Simulation summary

O interstitial near the amorphous HfO₂/monolayer WSe₂ interface, 6.8 Å into the amorphous HfO2 from interface 2, bonded to 3 Hf at charge 0, bonded to 3 Hf at charge -2
functional: r2SCAN+rVV10
remark: one site in one model; one charge is only metastable; the defect moves or rebonds away from this site; its depth differs with its charge; the same calculation in HSE06 missed its lab check
E(0/-2) − Ev, 1L-WSe₂: -1.16 eV